tungsten (Im-3m, #229), ordered substitutional alloy with Te occupying 1/16 of the W sites, neutral W15Te supercell, space group Pm-3m, uniaxial tension along [100], transverse stresses relaxed by r2SCAN → lateral strain ε_lat normal to the plane containing the load axis and [010] at 15% longitudinal tensile strain -4.8 %, lateral strain ε_lat normal to the plane containing the load axis and [010] at 16.2% longitudinal tensile strain -5.2 %, lateral strain ε_lat normal to the plane containing the load axis and [010] at 17.5% longitudinal tensile strain -5.7 %
rocksalt-structured Al0.75Sc0.25N with 2.08% of its cation sites taken by Zn and 2.08% by Hf, zero external stress, random alloy modelled by one Al34Sc12HfZnN48 SQS by r2SCAN+rVV10 (remark: not checked against measurements) → lattice parameter a 4.190 Å
alpha-aluminum fluoride, K_Al by DD-RSH-CAM (remark: this charge state isn't settled) → minimum K–F interatomic distance in charge state +1 2.23 Å, Δr(K) from the lattice site, q = +1 1.11 Å, minimum K–F interatomic distance in charge state -1 2.24 Å, Δr(K) from the lattice site, q = -1 0.06 Å, minimum K–F interatomic distance in charge state -2 2.27 Å, Δr(K) from the lattice site, q = -2 0.01 Å
gas-phase dissociative ionization e⁻ + NbF5(PMe3) → NbF4(PMe3)⁺ + F + 2 e⁻ by B2GP-PLYP-D3(BJ)//ωB97X-D3(BJ) (remark: not checked against measurements) → minimum energy thermochemically required for the reaction at 0 K 11.98 eV
amorphous In-Ga oxide (In:Ga = 1:2), Ga atom (bonded to 4 O; 3.56 Å from the defect) at interstitial H (charge +1; as a hydroxyl; nearest metals Ga at 2.6 Å, Ga at 2.6 Å, Ga at 2.7 Å, Ga at 3.1 Å and In at 3.3 Å) by LAK on r2SCAN geometries (remark: such values missed their lab check; a learned potential made the glass; includes a lasting rearrangement of the glass) → ⁷¹Ga QCC (C_Q) -12.6 MHz
ordered Hf0.5Zr0.5O2 (Pc, #7), H_i–Al_Zr complex, spin magnetic moments of 1 and 0 μB in charge states -1 and -2, respectively, metastable in charge state -1 by HISS (remark: one charge is never the lowest (negative U); such barriers missed their lab check, and real ones can be far lower) → classical electron trapping barrier from configuration-coordinate potential energy curves, defect charge -1 before capture 0.09 eV, Marcus barrier for conduction-band electron capture by the -1 charge state 0.13 eV
amorphous In-Ga-Zn-O (In:Ga:Zn = 10:1:1), O atom (of a hydroxyl; neighbours Ga at 1.86 Å (which has 5 O), In at 2.24 Å (6 O); H at 0.996 Å; 1.0 Å from the defect) at interstitial H (charge +1; as a hydroxyl; nearest metals Ga at 2.4 Å, In at 2.6 Å, In at 2.8 Å, In at 2.9 Å and Zn at 3.2 Å) by r2SCAN with a full core hole (remark: such values missed their lab check; a learned potential made the glass; includes a lasting rearrangement of the glass) → O K-edge absorption onset shift relative to the same atom without the defect 2.25 eV, O K-edge XAS centroid shift vs. the same atom in the defect-free structure 0.90 eV
reaction AlH3(N(CH3)3)* → AlH3* + N(CH3)3* on Al-terminated θ-CuAl2(001) precovered with 1.1 iPr-amd per nm², 1.83 nm² cell, iPr-amd: N,N'-diisopropylacetamidinate by harmonic transition-state theory on RPBE//rev-vdW-DF2 (remark: may be too fast, as any rise to the separated fragments isn't counted) → decadic logarithm of the forward rate coefficient in s⁻¹ at 200 °C 4.1, decadic logarithm of the forward rate coefficient in s⁻¹ at 300 °C 5.7, decadic logarithm of the forward rate coefficient in s⁻¹ at 400 °C 6.9, log10(reaction probability per collision from the gas) at 300 °C, site blocking by the layer ignored -8.9